gaseous ZnEt(OSiMe3), name: ethyl(trimethylsiloxo)zinc by binary-encounter-Bethe (BEB) theory on G0W0 levels//ωB97X-D3(BJ) (remark: this method missed its lab check) => maximum total electron-impact ionization cross section 23.4 Å²
gaseous Si(O)Me2, name: dimethyloxosilicon by binary-encounter-Bethe (BEB) theory on G0W0 levels//ωB97X-D3(BJ) (remark: this method missed its lab check) => maximum total electron-impact ionization cross section 11.0 Å²
gaseous Al(SiH3), name: (silyl)aluminium by binary-encounter-Bethe (BEB) theory on Hartree-Fock orbitals with an ωB97M-V threshold (remark: this method missed its lab check) => maximum total electron-impact ionization cross section 9.29 Å²
gaseous MoCl5, name: molybdenum pentachloride by binary-encounter-Bethe (BEB) theory on G0W0 levels//ωB97X-D3(BJ) (remark: not checked against measurements) => maximum total electron-impact ionization cross section 21.9 Å², incident electron energy at maximum ionization cross section 69 eV
gaseous GeH2(SMe2), name: (dimethyl sulfide)dihydridogermanium by binary-encounter-Bethe (BEB) theory on G0W0 levels//ωB97X-D3(BJ) (remark: this method missed its lab check) => maximum total electron-impact ionization cross section 15.5 Å²
gaseous BHMeCl, name: chloro(methyl)borane by binary-encounter-Bethe (BEB) theory on Hartree-Fock orbitals with an ωB97M-V threshold (remark: this method missed its lab check) => maximum total electron-impact ionization cross section 8.17 Å²
gaseous GaH(NH2), name: amidohydridogallium by binary-encounter-Bethe (BEB) theory on Hartree-Fock orbitals with an ωB97M-V threshold (remark: this method missed its lab check) => maximum total electron-impact ionization cross section 6.20 Å²
gaseous Zn(NHMe), name: (methylamido)zinc by binary-encounter-Bethe (BEB) theory on Hartree-Fock orbitals with an ωB97M-V threshold (remark: this method missed its lab check; its ionization threshold is unsure) => maximum total electron-impact ionization cross section 8.50 Å²